First-principles data

Crystal; Symmetry; Case; Functional; Remark; Result
3C-silicon carbide; -; +1.5% biaxial strain in the (001) plane; MACE-MPA-0 (machine-learned potential); -; "E_strained − E_unstrained 5.119 meV/atom; half-trace of the in-plane stress tensor (compression negative) 5.115 GPa"
CoPtNi; Imm2; +2% biaxial strain in the (001) plane; MACE-MPA-0 (machine-learned potential); -; "E_strained − E_unstrained 11.93 meV/atom; half-trace of the in-plane stress tensor (compression negative) 7.303 GPa"
tausonite (strontium titanate); -; +2% biaxial strain in the (001) plane, other dimensions held; DFT-r2SCAN; -; "E_strained − E_unstrained 12.26 meV/atom; half-trace of the in-plane stress tensor (compression negative) 8.204 GPa"
Au₃CdSn; P3m1, No. 156; +3.6% shear strain between [11-20] and [0001]; SevenNet-0 (machine-learned potential); -; "E_strained − E_unstrained 0.095 meV/atom; shear stress τ 0.058 GPa"
Sn₂PbSi; Pmm2, No. 25; +0.75% uniaxial strain along [010]; PET-OMAD-S (machine-learned potential); -; "E_strained − E_unstrained 0.279 meV/atom; uniaxial stress (+ tensile, − compressive) 0.372 GPa"
GaIn₅N₆; P3m1, No. 156; -1.5% biaxial strain in the (11-20) plane; GFN1-xTB (tight binding); -; "E_strained − E_unstrained 3.196 meV/atom; half-trace of the in-plane stress tensor (compression negative) -2.073 GPa"
carobbiite (potassium fluoride); -; -2% uniaxial strain along [001]; DFT-PBEsol; -; "E_strained − E_unstrained 2.026 meV/atom; uniaxial stress (+ tensile, − compressive) -1.535 GPa"
SnPtS₄; -; ultrathin sheet, -1% biaxial strain in its plane; PET-OMat-S+D3(BJ) (machine-learned potential); -; "E_strained − E_unstrained 2.369 meV/atom; mean in-plane 2D stress (positive = tensile) -1.038 N/m"
VOBr (vanadium(III) oxybromide); -; ultrathin sheet, +2% uniaxial strain along a shortest lattice vector; CHGNet 0.3.0 (machine-learned potential); -; "E_strained − E_unstrained 1.381 meV/atom; in-plane uniaxial stress (+ tensile, − compressive) 1.005 N/m"
LuGaO₃; P6₃/mmc, No. 194; -2.4% biaxial strain in the (11-20) plane; DFT-PBE; doubtful; E_strained − E_unstrained 11.72 meV/atom
ZrMnAuIn; P4mm, No. 99; +3% biaxial strain in the (110) plane, other dimensions held; DFT-PBE; doubtful; E_strained − E_unstrained 19.51 meV/atom
ordered NiGe₀.₅Si₀.₅; Pmm2, No. 25; +2.4% uniaxial strain along [100]; PET-OMat-S (machine-learned potential); -; "E_strained − E_unstrained 0.458 meV/atom; uniaxial stress (+ tensile, − compressive) 0.626 GPa"
CdZn₂O₃; Cm, No. 8; +2.25% uniaxial strain along [100]; PET-OMat-S (machine-learned potential); -; "E_strained − E_unstrained 1.913 meV/atom; uniaxial stress (+ tensile, − compressive) 2.061 GPa"
BaSnO₂; P4mm, No. 99; -2.25% biaxial strain in the (001) plane, other dimensions held; DFT-PBE; -; "E_strained − E_unstrained 10.37 meV/atom; half-trace of the in-plane stress tensor (compression negative) -3.857 GPa"
Cr₂VAs₂I₂; C2/m, No. 12; +1% biaxial strain in the (001) plane; SevenNet-0 (machine-learned potential); -; "E_strained − E_unstrained 1.101 meV/atom; half-trace of the in-plane stress tensor (compression negative) 0.760 GPa"
chalcopyrite copper gallium diselenide; I-42d, No. 122; +1.6% biaxial strain in the (001) plane; DFT-PBEsol; -; "E_strained − E_unstrained 2.736 meV/atom; half-trace of the in-plane stress tensor (compression negative) 1.270 GPa"